Simulation summary

Within r²SCAN+rVV10, a Cl atom (bonded to Al, and to 2 Hf of the surface; Cl-Al 2.26 Å, Cl-surface Hf 2.63 to 3.06 Å) of intact adsorbed AlCl3 on bare m-HfO2(001) surface (surface concentration Γ = 0.95 nm⁻²) (remark: the surface is metastable, as it has a lower form; at best metastable, as a reacted form is lower) is found to have a height z (z = 0 at the top heavy atom of the adsorbate-free surface) of 1.2 Å.
A C atom (bonded to N and 3 C; C-N 1.46 Å, C-C 1.53 to 1.54 Å) of intact adsorbed Mo(NtBu)2(NMe2)2 on amorphous Al2O3 with a surface OH density of 7.2 nm⁻² (surface concentration Γ = 0.45 nm⁻²) was studied in r²SCAN+rVV10 (remark: one small patch, and a learned potential made the glass; the surface is metastable, as it has a lower form; at best metastable, as a reacted form is lower; a bond of the surface opens), where its height z (z = 0 at the top heavy atom of the adsorbate-free surface) equals 2.3 Å.
An F atom (bonded to Ta; F-Ta 1.90 Å; one of 4 alike) of intact adsorbed TaF5 on (OH + H)/Si(100)-(2×1) (one pair per dimer, all OH on one side of the row) (surface concentration Γ = 0.85 nm⁻²) was studied in r²SCAN+rVV10 (remark: the surface is metastable, as it has a lower form), where its height z (z = 0 at the top heavy atom of the adsorbate-free surface) equals 0.0 Å.
Within r²SCAN+rVV10, a Nb atom (in Cl3Nb; bonded to 3 Cl, and to 4 Si and 3 Co of the surface) of reacted NbCl5 (split into Cl3Nb (on Co and Si) and 2 × Cl (on Si)) on Si-terminated bare CoSi2(111) surface (outermost trilayer Si-Co-Si) (surface concentration Γ = 0.91 nm⁻²) (remark: other products may be lower) is found to have a height z (z = 0 at the top heavy atom of the adsorbate-free surface) of 1.2 Å.
A Mo atom (in Cl2MoO2; bonded to 2 O and 2 Cl, and to 2 F of the surface) of reacted MoO2Cl2 (turned into Cl2FMoO2 (with F from the slab, on F and Sn)) on fluorinated (110) face of rutile-phase SnO2 carrying 4.7 terminal and 4.7 bridging fluorine atoms per square nanometer (surface concentration Γ = 0.78 nm⁻²) was studied in r²SCAN+rVV10 (remark: other products may be lower), where its height z (z = 0 at the top heavy atom of the adsorbate-free surface) equals 1.6 Å.
A Zr atom (bonded to 3 N and 2 C, and to 2 O of the surface) of intact adsorbed ZrCp(NMe2)3 on hydroxylated monoclinic ZrO2(-111), with 4.5 bridging OH per nm² (coverage 0.75 per nm²) was studied in r²SCAN+rVV10 (remark: partly dissociated, with a bond stretched by over 18%; a bond of the surface opens), where its height z (z = 0 at the top heavy atom of the adsorbate-free surface) equals 1.5 Å.
An O atom (bonded to C and Si, and to Si of the surface; O-C 1.45 Å, O-Si 1.99 Å, O-surface Si 1.65 Å) of intact adsorbed Si(OEt)4 on bare (0001) β-Si3N4 (surface concentration Γ = 0.67 nm⁻²) was studied in r²SCAN+rVV10 (remark: the surface is metastable, as it has a lower form; partly dissociated, with a bond stretched by over 18%), where its height z (z = 0 at the top heavy atom of the adsorbate-free surface) equals 1.2 Å.